First-principles data

We ran r²SCAN on Al<sub>3</sub>Ga<sub>2</sub>Y<sub>3</sub>N<sub>8</sub> in P3m1, no. 156 and found that its cell volume per atom is 13 Å³/atom.
When MoHfN<sub>2</sub> in P-6m2, no. 187 ((0001) plane strained biaxially by -0.75%) is calculated with PET-OMAD-S (machine-learned potential), the cell volume per atom is 10 Å³/atom.
When SrZrGa2Pb2 in Amm2 is calculated with PBE, the cell volume per atom is 27 Å³/atom.
We ran PBEsol on Ga<sub>2</sub>NAs in P3m1, no. 156 ((0001) plane strained biaxially by +2.4%) and found that its cell volume per atom is 17 Å³/atom.
We ran PBE on NbBi<sub>2</sub>NaO<sub>6</sub> in P4mm, no. 99 and found that its cell volume per atom is 15 Å³/atom.
When SnTiCaBaO<sub>6</sub> in I-4, no. 82 is calculated with MACE-MPA-0+D3(BJ) (machine-learned potential), the cell volume per atom is 13 Å³/atom.
When NiCo<sub>2</sub>RuSi<sub>8</sub> in Pmmm, no. 47 ((001) plane strained biaxially by +1.5%) is calculated with PBEsol, the cell volume per atom is 13 Å³/atom.
We ran PET-OMAD-S (machine-learned potential) on TiMoS<sub>4</sub> in Cmmm, no. 65 and found that its cell volume per atom is 18 Å³/atom.